Simulation summary

crystal; system; theory; remark; pre-reaction adsorption energy (negative = favorable) [eV]; overall reaction energy (isolated reactants to isolated products) [eV]; energy change on forming the adsorbed products from the separated reactants [eV]; desorption energy of the gas-phase product [eV]
α-cristobalite SiO2(101) with 4.9 OCH3 per nm²; etch step (*O)3Si(OCH3) + HF(g) → (*O)3SiF + CH3OH(g) (HF replacing OCH3), 1.63 nm² cell; HSE06-D3(BJ)//r2SCAN+rVV10 with a ωB97M-V cluster correction; not checked against measurements; -0.44; -0.25; -0.61; 0.36